{"compound": "In₂ZnSe₄", "space_group": "R3m", "system": "using the ZnIn₂S₄ cell parameters", "method": "HSEsol", "theoretical minimum direct band gap [eV]": 1.210, "measured": "unstrained In2ZnSe4 (phase not stated): smallest direct gap 2.0 eV"}
{"compound": "CdAg₂O₄", "space_group": "I4₁/a", "method": "GW (G0W0@r²SCAN)", "theoretical minimum direct band gap [eV]": 1.840}
{"compound": "YHOSe", "space_group": "P2₁/m", "system": "-4.5% biaxial strain parallel to (001)", "method": "DD-r²SCANH", "theoretical minimum direct band gap [eV]": 4.050}
{"compound": "Mg3HgS2Se2", "space_group": "R3m", "method": "HSE06", "theoretical minimum direct band gap [eV]": 2.129}
{"compound": "WZnN₂", "space_group": "P6₃/mmc", "system": "-0.75% biaxial strain parallel to (101̄0)", "method": "MGGAC", "theoretical minimum direct band gap [eV]": 1.945}
{"compound": "BaCF", "space_group": "C2/m", "system": "-1.2% biaxial strain parallel to (001)", "method": "HSE06", "theoretical minimum direct band gap [eV]": 4.827}
{"compound": "Mg5SSeTe3", "space_group": "R3m", "system": "+0.8% uniaxial strain along [0001]", "method": "PBEsol", "theoretical minimum direct band gap [eV]": 1.549}
{"compound": "MgNaBN₂", "space_group": "I4̄m2", "system": "-0.75% [001] uniaxial strain", "method": "ωB97X", "theoretical minimum direct band gap [eV]": 8.547}
{"compound": "Li3Sr3P2Sb", "space_group": "P-62m", "method": "GW (G0W0@HSE06)", "theoretical minimum direct band gap [eV]": 2.179}
{"compound": "LuAgSSe", "space_group": "R-3m", "system": "+3% biaxial strain in the (11-20) plane, other dimensions held", "method": "optB88-vdW", "theoretical minimum direct band gap [eV]": 1.226}
{"compound": "CaSbAsO6", "space_group": "P312", "method": "DD-PBE0", "theoretical minimum direct band gap [eV]": 6.532}
{"compound": "InSc₃N₄", "space_group": "P4/mmm", "system": "+1.5% [001] uniaxial strain", "method": "r2SCAN", "theoretical minimum direct band gap [eV]": 0.736}